- surface reaction Rh(acac)(CO)2* → Rh(CH3C(O)CHC(CH2)O)(CO)2* + H* on the Rh(211) surface carrying 7.3 preadsorbed CO per square nanometre, 1.78 nm² cell, acac: acetylacetonate: optB88-vdW//rev-vdW-DF2 (remark: the same calculation in rev-vdW-DF2 missed its lab check on clean surfaces' barriers; the barrier may be too high, as the path starts above the reactants' lowest state; it binds differently on the clean surface) transition-state energy relative to that on the clean surface, both referenced to the gas phase 1.78 eV
- α-cristobalite SiO2(101) surface with 4.9 single silanol groups/nm², reaction O-Y(MeCp)2* + H2O → O-Y(MeCp)(OH)* + MeCpH (co-reactant's ligand exchange; following O-H* + Y(MeCp)3 → O-Y(MeCp)2* + MeCpH; the grafted Y is bonded to one O and one OH of the surface), computational cell spanning 1.63 nm^2: HSE06-D3(BJ)//r2SCAN+rVV10 with a ωB97M-V cluster correction (remark: r2SCAN+rVV10 missed its lab check on barriers; the path ends above the lowest product, and the step's own rise may be far lower) overall Ea (max. rise from any state to a later state, incl. desorption) 1.80 eV
- InN (space group No. 186), B4 structure, fully relaxed (pure) shear in the (0001)[1-100] system: r²SCAN (remark: not checked against measurements) engineering shear strain γm corresponding to the stress maximum 33.5 %
- surface step Al(CH3)3Cl* → Al(CH3)2Cl* + CH3* on Al-terminated ZrAl3(110) with the D0₂₃ structure: r2SCAN+rVV10//rev-vdW-DF2 (remark: the same calculation in rev-vdW-DF2 missed its lab check) Ea from the adsorbed reactant 0.43 eV
- InGaZnO4 quenched into the amorphous state at 3 K ps⁻¹, O atom (bonded to 1 In and 2 Ga; 2.68 Å from the defect) at interstitial H (charge +1; as a hydroxyl; nearest metals Ga at 2.2 Å, Zn at 2.4 Å, Zn at 2.4 Å, Zn at 2.5 Å and In at 2.7 Å): HSE06 on r2SCAN geometries (remark: such values missed their lab check; a learned potential made the glass) nuclear quadrupole coupling constant C_Q of ¹⁷O 5.86 MHz
- CuPd (space group No. 221), cleavage on the (100) plane, cleaved between atomic layers 1.49 Å apart, one surface Cu-terminated and the other Pd-terminated: r2SCAN+rVV10 on r2SCAN geometries (remark: not checked against measurements) relaxed W_sep (1×1 cell, total for the two surfaces) 4.39 J/m^2, rigid W_sep (both faces together, unrelaxed) 4.44 J/m^2, critical stress σc for rigid cleavage, estimated at the r²SCAN peak-stress opening 25.3 GPa
- a-In–Ga–Zn–O with cation ratio In:Ga:Zn = 4:2:3, O atom (bonded to 1 In and 2 Zn; 3.08 Å from the defect) at an O vacancy holding one H (charge -1; as H on metal; the missing O was bonded to 1 In, 1 Ga and 2 Zn; nearest metals Zn at 1.6 Å, Ga at 1.7 Å, Zn at 2.0 Å, In at 2.6 Å and Zn at 3.2 Å): r²SCAN (remark: such values missed their lab check; a learned potential made the glass; it may ionize in a larger cell; metals trap two of the electrons, and in HSE06 such forms are almost never as stable as charge +1) nuclear quadrupole coupling constant C_Q of ¹⁷O 4.90 MHz, ηQ 0.75
- non-crystalline Al2O3 with F, in reconstructed form, one impact of a neutral 15 eV Ar atom, normal impact, in-plane distance from the aim point 1.32 Å for F (height 0.7 Å) and 1.45 Å for Al (depth 0.5 Å), sample at 0 K, depths referenced to the topmost host atom, negative outward: r2SCAN molecular dynamics (remark: one trajectory, not a mean; a learned potential made the glass) distance from the projectile to the nearest atom at 47 fs 2.00 Å, distance from the projectile to the nearest atom at 59.9 fs 2.39 Å, distance from the projectile to the nearest atom at 100.2 fs 2.77 Å, distance from the projectile to the nearest atom at 136.2 fs 2.81 Å, distance from the projectile to the nearest atom at 154.2 fs 3.10 Å, distance from the projectile to the nearest atom at 190.2 fs 3.71 Å
- pristine Pt(111), surface Pt atom (bonded to 9 Pt, and to Cl and Ti of the adsorbate; 0.1 Å above the adsorbate-free surface's top heavy atom; one of 2 alike) beside the adsorbed product of the step TiCl4 → TiCl3* + Cl*, at a coverage of 0.94/nm²: RPBE ΔSCF on r2SCAN+rVV10 geometries (remark: its lab check passed, but had no case like this; the program warned about the relaxation's electronic state; the product may have lower forms) Pt 4f7/2 BE (vs. EF, one-point calibration to experiment) 70.84 eV, Pt 4f7/2 binding energy shift relative to the substrate peak -0.22 eV
- beta-Si3N4 (space group P63/m), Os on Si's site, charge +2, spin 1, about Cs symmetry, nucleus: N with 2 Si at 1.76 to 1.79 Å and 1 Os at 1.86 Å, 1.86 Å from the atom with the most spin, mean of 2 alike: r2SCAN on HSE06 geometries (remark: the ground state is unsure; the sign means little, as η is near 1) ¹⁴N NQCC -1.75 MHz
- hydroxylated hexagonal La2O3(0001) at a coverage of 10.0 OH per nm², band of the O-H stretch of hydrogen-bonded OH bonded to three La (one mode per cell) at the reacting site after the step O-H* + O-HfCl3* → (O)2HfCl2* + HCl (earlier: HfCl4 binds at O-H and loses Cl as HCl), slab model with a cell area of 1.2 nm²: rev-vdW-DF2 (remark: not checked against measurements; one of several forms of this termination; the product may have lower forms) surface-normal component of the infrared intensity per cell 60 km/mol
- gallium nitride, Tc replacing Ga, charge +2, spin 1, about C3v symmetry, nucleus: Ga with 4 N at 1.94 to 1.95 Å, 5.24 Å from the atom with the most spin: r2SCAN on HSE06 geometries (remark: the isotropic part lacks core polarization; in a test radical the isotropic part was over 25% off the all-electron value) isotropic hyperfine parameter a(⁶⁹Ga) -1.19 MHz, axial hyperfine coupling constant b of ⁶⁹Ga (with A∥ = a + 2b) 0.15 MHz
- reaction Ru(CH2CHCH2)2(cod)* → Ru(CH2CHCH2)2* + cod* on Ru(0001) precovered with 7.5 O per nm², 1.59 nm² cell, cod: 1,5-cyclooctadiene: harmonic transition-state theory on rev-vdW-DF2 (remark: this method missed its lab check on clean surfaces' barriers; may be too fast, as any rise to the separated fragments isn't counted) log10(k1/s⁻¹), forward step, T = 200 °C -4.8, log10(k1/s⁻¹), forward step, T = 300 °C -1.6, log10(k1/s⁻¹), forward step, T = 400 °C 0.6, common logarithm of the reaction probability per surface collision from the gas phase at 300 °C, layer blocking not included -6.3
- free-standing (011)-oriented film of polar orthorhombic HfO2 (Pmn21, 5 cation layers thick), indexed on a 3.4 × 5.1 × 3.8 Å cell, at -1.5% biaxial strain, bare, faces named by its polarization as cut: r2SCAN+rVV10 (remark: not checked against measurements; the film left that phase as it relaxed, and what it became depends on the search) (E_slab − N·E_bulk)/(2A), with E_bulk at the same strain as the slab 1.177 J/m^2, energy with respect to strain-free monoclinic bulk (P21/c) 438.5 meV per cation, vacuum level step across the film (positive-polarization side minus negative-polarization side) 0.00 eV
- (benzene)(1,3-cyclohexadiene)ruthenium adsorbed on bare Mo(110), molecularly adsorbed at 0.89 per nm²: rev-vdW-DF2 (remark: the same calculation in r2SCAN+rVV10 missed its lab check; partly dissociated, with a bond stretched by over 18%) adsorption energy, defined as E(adsorbate/surface) − E(surface) − E(free adsorbate) -4.13 eV
- otherwise clean Si0.25Ge0.75(001)-2×1, band of the Si-H stretch of SiH bonded to two Ge and Si (2 modes per cell) at the reacting site before the step H* + H* → H2(g) (at the two atoms of one dimer (Si-H and Si-H)), slab model with a cell area of 2.5 nm²: rev-vdW-DF2 intensity-weighted band centre (harmonic) 2079 cm^-1
- MgZnO2 (Pmc21) with In replacing 12.5% of the Mg atoms, i.e. 2.6×10²¹ In atoms per cm³, non-SOC calculation, ordered alloy host at its undoped r2SCAN lattice constants, periodic neutral impurity array: r²SCAN (remark: the same calculation in HSE06 missed its lab check; the Fermi level is uncertain) EF − EV 3.619 eV, increase in the optical gap ΔEg,opt 0.987 eV
- diamond cubic Si (space group No. 227), (Li_i + Zn_Si) complex, charge 0, spin 1/2, about C1 symmetry, nucleus: Si with 4 Si at 2.36 to 2.37 Å, 7.69 Å from the atom with the most spin: r2SCAN on HSE06 geometries (remark: probably depends on the cell's size) spin-up minus spin-down electron count in the atom's Voronoi cell 0.021 electrons
- Si0.5Ge0.5(001)/SiO2 interface with Si0.5Ge0.5 pseudomorphically strained to Si, Si dangling bond (backed by two Si and one Ge, a centre of the Pb family) with added H near the interface, located in Si0.5Ge0.5, interface 1 at a distance of 0.9 Å: r²SCAN (remark: one site in one model; this method missed its lab check) r(Si-H) at charge 0 1.490 Å, harmonic Si-H bond-stretching frequency, q = 0 2179 cm^-1, anharmonically corrected Si-H stretching frequency, q = 0 2112 cm^-1, harmonic Si-D bond-stretching wavenumber, charge state q = 0 1568 cm^-1, anharmonic fundamental Si–²H stretch wavenumber, charge state 0 1533 cm^-1
- zero-bias MIM junction of FE Hf0.5Zr0.5O2(111) (Pca2_1) with Ru(0001) on both sides, 6 cation planes thick, ordered alloy, hcp Ru strained to fit the film, abrupt single-domain model, polarization counted from cubic fluorite, with Mg in place of all the outermost cations and 1 O removed for each outermost cation at its top interface, polarized away from the top interface: TASK on r2SCAN+rVV10 geometries (remark: not checked against measurements) internal electric field along the film normal (positive along the polarization) -6.9 MV/cm
- Sc–O bond cleavage by F⁻ in the scandium silicate cluster model Sc(OH)2(H2O)-OSi(OH)3 in aqueous solution, with 3 extra explicit water molecules and 1 M etchant, route where the new group first attaches to the metal: PBE0-D3(BJ)/SMD//B3LYP-D4 (remark: this method missed its lab check; the change with temperature is unreliable; the metal has fewer neighbors than in many solids, so may react far more easily than its film; the metal may hold too few waters; ωB97M-V's barriers on metals are below measured ones; forms with a further bridge, which can be much lower, were left out) log10 of the pseudo-first-order Eyring rate constant per bond in s⁻¹ at 80 °C and 1 mol/L etchant 6.9
- amorphous In-Ga-Zn oxide (In:Ga:Zn = 1:2:1), metal with a share of the trapped electrons at interstitial H (charge -1; with two electrons trapped on metals): r2SCAN ΔSCF (remark: not checked against measurements; a learned potential made the glass; some sites may ionize in a larger cell; most sites include a lasting rearrangement of the glass; most sites are probably less stable than at charge +1) intersite spread in the chemical shift of the Ga 2p photoelectron binding energy (1σ, restricted to the 17 sites where that atom is Ga) 0.35 eV, intersite spread in the chemical shift of the In 3d photoelectron binding energy (1σ, restricted to the 27 sites where that atom is In) 0.31 eV
- HfO2 on Si(001) with an interfacial SiO2 layer, O atom (bonded to 3 Hf at 1.96 to 2.07 Å; 1.5 Å from the defect's centre; 2.2 Å into the amorphous HfO2 from the SiO2/HfO2 interface nearest the channel's upper face) at an O vacancy (charge +2; 1.6 Å into the amorphous HfO2 from the SiO2/HfO2 interface nearest the channel's upper face) in a stack: PBEsol ΔSCF on HSE06 geometries (remark: atoms' shifts narrowly missed their lab check; one small model of the interface; includes a wider rearrangement of the stack; atoms move off their sites; the defect has rebonded away from its first site; a final state kept from drawing electrons into an empty level; includes this model's interface dipole) final-state (screening) part of the O 1s shift relative to the mean line inside the amorphous SiO2 on the channel's upper face without the defect -1.08 eV
- rhombohedral Bi2Se3 (space group R-3m), Sn on Se's site, on the 6c site with 3 Bi neighbours at a mean 2.85 Å: r2SCAN+rVV10 with HSE06 band edges (remark: this method missed its lab check on levels) zero-phonon line energy E_ZPL for capture of a hole by the defect with charge +3 0.49 eV, E_rel (h⁺ capture at q = +3) 0.32 eV, mean phonon energy ħω for hole capture at q = +3 14 meV, S (Huang–Rhys, lower bound) for h⁺ capture at q = +3 23.4, classical barrier for nonradiative hole capture in charge state +3 0.02 eV